First-principles data

compound, space group, case, method, remark, result
α-cristobalite SiO2(101) surface with 4.9 single silanol groups per nm², -, "O atom (in ClHO2V; bonded to H and V; accepting an H bond from O, donating an H bond to O) of the adsorbed product of the step O-VOCl2* + H2O → O-VOCl(OH)* + HCl (earlier: VOCl3 binds at O-H and loses Cl as HCl), coverage 0.61 per nm²", PBEsol ΔSCF on r2SCAN+rVV10 geometries, not checked against measurements; the product may have lower forms, O 1s XPS chemical shift referenced to the O atom bonded to V in the free VOCl3 molecule -0.75 eV
amorphous InGaZnO4 with 6.9 OH/nm², -, "band of the Ga-O stretch of OH bonded to Ga (one mode per cell) at the reacting site before the step O-Si(SiCl3)Cl2* + H2O → O-Si(SiCl3)Cl(OH)* + HCl (earlier: Si2Cl6 binds at O-H and loses Cl as HCl; SiCl3 = trichlorosilyl), 1.2 nm² cell", rev-vdW-DF2, "one small patch, and a learned potential made the glass", ⟨d⟩ of the stretching bonds 1.838 Å
"slab model of the tetragonal ZrO2 (101) surface (P42/nmc, free-standing, 6 cation layers)", -, "indexed on a 3.6 × 3.6 × 5.2 Å cell, bare, doped with 1 Zn for Zr and 1 O vacancy per 45 Å² cell, dopants in the middle layers", r2SCAN on r2SCAN+rVV10 geometries, not checked against measurements; the doped film is only metastable; includes a rearrangement of a face, "E_sol (wurtzite ZnO consumed, monoclinic ZrO2 released) 1.645 eV per Zn; absolute change in vacuum-level offset upon doping 0.29 eV"
rhodium aluminide, Pm-3m, "randomly distributed F_Rh substitutional defects, 6.1 per 100 lattice sites, or 12% of the Rh sites, atoms at rest, averaged over directions", PBEsol + Kubo-Greenwood, many defects may have changed form on relaxing, electrical resistivity in the T → 0 limit 120 μΩ-cm; concentration-normalised residual resistivity of the defects 20 μΩ cm per % of sites
reaction Al(N(CH3)2)2(hfac)* → Al(N(CH3)2)2* + hfac* on Al/Cu-terminated η2-CuAl(001) (axes b < c < a), -, hfac: hexafluoroacetylacetonate, r2SCAN+rVV10//rev-vdW-DF2, "the same calculation in rev-vdW-DF2 missed its lab check; the barrier may be too low, as DFT didn't follow the whole path", activation barrier relative to the adsorbed reactant 0.99 eV; transition-state energy relative to the gas-phase reactant -3.15 eV
gallium nitride, -, "B_Ga–Li_Ga complex, charge -2, C1 symmetry, local vibrational mode: the 6th highest of 8 found about its light atoms, in a phonon gap", DFT-r2SCAN, further local modes may be missing, fractional contribution to the kinetic energy of the mode from one nitrogen atom located 1.70 Å from the defect boron 0.17; fraction of the mode's kinetic energy localized on the defect's B atom 0.17; fractional contribution to the kinetic energy of the mode from one nitrogen atom located 1.69 Å from the defect boron 0.15; fractional contribution to the kinetic energy of the mode from one nitrogen atom located 1.55 Å from the defect boron 0.12; fractional contribution to the kinetic energy of the mode from one nitrogen atom located 1.72 Å from the defect boron 0.11
CuAu-I ordered InGaAs2, P-4m2, "Au on Ga's site, an ordered alloy, in its lowest form at each charge", DFT-HSE06, the spin is unsure; not checked against measurements, "hydrostatic strain-induced shift in formation energy for charge state q = 0 at ΔV/V = -1.5% 14 meV; hydrostatic strain-induced shift in formation energy for charge state q = 0 at ΔV/V = +1.5% -14 meV; E_form(ε_biax = -2%) − E_form(ε_biax = 0), (001) plane, q = 0 271 meV; E_form(ε_biax = +2%) − E_form(ε_biax = 0), (001) plane, q = 0 -243 meV; ΔE_form(-1% strain, uniaxial stress ∥ [100], tetragonal cell, q = 0) 64 meV; ΔE_form(+1% strain, uniaxial stress ∥ [100], tetragonal cell, q = 0) -61 meV"
SiH2Cl2 adsorbed on graphite(0001), -, "coverage 0.77 per nm², intact", r2SCAN+rVV10, -, sum of the net atomic Bader charges over the adsorbate 0.00 e; adsorption-induced work function change -0.07 eV
Mo3Al, Pm-3n, "Ru on Al's site, rich limits set by the pure elements or spontaneous vacancies, ignoring other compounds", DFT-r2SCAN, not checked against measurements, dissolution energy of Ru from bulk Ru (Mo-rich) 0.71 eV; dissolution energy of Ru from bulk Ru (Al-rich) 1.74 eV
a single In adatom at a B step (with a triangular microfacet) of Rh(111), -, -, DFT-PBEsol, the same calculation in r2SCAN+rVV10 missed its lab check on barriers, "terrace hopping barrier, upper terrace 0.078 eV; Ed for hopping along the lower side of the step edge 0.364 eV; activation energy for hopping down over the step edge, starting at the upper edge 0.368 eV; ΔEES for the hopping mechanism, ETS(descent) − ETS(terrace) 0.342 eV; downhill exchange barrier at the step, from the upper edge 0.710 eV; EES (exchange), descent saddle relative to terrace saddle 0.684 eV"
"In-Ga-Zn oxide (amorphous, 1:3:2 metal atomic ratio)", -, "Zn atom (bonded to 4 O; 3.67 Å from the defect) at an O vacancy with one H 2.5 Å away (charge -1; as H on metal; the missing O was bonded to 2 In, 1 Ga and 1 Zn; the metals nearest to the vacant site are In at 1.8 Å, In at 1.9 Å, Ga at 2.3 Å, Zn at 2.5 Å and Zn at 3.7 Å)", LAK on r2SCAN geometries, "such values missed their lab check; a learned potential made the glass; metals trap two of the electrons, and in HSE06 such forms are almost never as stable as charge +1", nuclear quadrupole coupling constant C_Q of ⁶⁷Zn 21.9 MHz
ligand detachment step [Al(N(CH3)2)(Me-amd)]_ad → [Al(N(CH3)2)]_ad + [Me-amd]_ad on the Al/Ru-terminated RuAl(110) slab, -, "Me-amd: N,N'-dimethylacetamidinate", r2SCAN+rVV10//rev-vdW-DF2, the same calculation in rev-vdW-DF2 missed its lab check; the slab's lower magnetic state isn't used, activation barrier relative to the adsorbed reactant 0.60 eV
zinc-blende GaAs, F-43m, "N on As's site next to a vacancy of As, charge +1, C1 symmetry, local vibrational mode: the 3rd highest of 3", HSE06 at r2SCAN's lattice, the cell may be too small, vibrational wavenumber in the harmonic approximation using a cell with 64 sites and a single k point 406 cm^-1
gaseous BMe2(SiMe3), -, name: dimethyl(trimethylsilyl)borane, B2GP-PLYP-D3(BJ)//ωB97X-D3(BJ), not checked against measurements; more diffuse functions might bind the anion more; the ion is at best metastable, EA_ad -0.12 eV; anion VDE 0.20 eV
zirconium, P6_3/mmc, "in shear on (10-10) along [-12-10], other stresses relaxed", DFT-r2SCAN, -, strain energy at 8.8% shear strain 22.8 meV per atom; strain energy at 9.6% shear strain 26.6 meV per atom; strain energy at 10.5% shear strain 30.2 meV per atom; strain energy at 14% shear strain 41.3 meV per atom
the reaction Sc(cyclo[CCHCHCHCH])(Cp)* → Sc(Cp)* + cyclo[CCHCHCHCH]* on Sc/Si-terminated ScSi(010) (axes c < a < b), -, -, harmonic transition-state theory on r2SCAN+rVV10//rev-vdW-DF2, "the same calculation in rev-vdW-DF2 missed its lab check on barriers; a much lower path may exist; no saddle, and the path may rise further", log10 k_fwd (s⁻¹) at 200 °C -11.5; log10 k_fwd (s⁻¹) at 300 °C -7.1; log10 k_fwd (s⁻¹) at 400 °C -3.9; log10 of the backward rate constant in site⁻¹ s⁻¹ at 300 °C and unit coverages 6.1